DFT results

compound & space group & method & remark & highest Γ-point phonon frequency [cm^-1] \\
\hline
Y-Zn-Ga compound YZn2Ga & P6_3/mmc & PET-OMat-S (machine-learned potential) & without LO-TO splitting & 186 \\